thortveitite-type Cd2As2O7, (110) surface plane, d_slab = 5.5 Å; PBE+D3 (remark: doubtful: it includes the strain energy of another functional's geometry); surface energy σ 0.6 J/m^2
In (I4/mmm), (001) surface plane, d_slab = 20.2 Å; r²SCAN+D3(BJ) (remark: doubtful: it includes the strain energy of another functional's geometry); surface energy σ 0.5 J/m^2; vs experiment: In (I4/mmm): mean surface energy 0.674 J/m² (high temperature, near melting point)
CoAl2 (P-3m1), (11-20) surface plane, d_slab = 6.9 Å; BLYP; surface energy σ 1.0 J/m^2
GaAlPSb (P3m1), (11-20) surface plane, d_slab = 12.3 Å; PBEsol+D3(BJ) (remark: doubtful: it includes the strain energy of another functional's geometry); surface energy σ 0.7 J/m^2
Sn2SbBr (P-6m2), (11-20) surface plane, d_slab = 4.3 Å; PBEsol; surface energy σ 0.3 J/m^2
PdCu3As2 (P-4m2), (001) surface plane, d_slab = 17.7 Å; MACE-MPA-0 (machine-learned potential); surface energy σ 0.5 J/m^2
NaN3 (C2/m), (100) surface plane, d_slab = 11.8 Å; LDA (remark: doubtful: it includes the strain energy of another functional's geometry); surface energy σ 0.3 J/m^2
HfSiO4 (Cmmm), (010) surface plane, d_slab = 6.6 Å; PBE; surface energy σ 0.9 J/m^2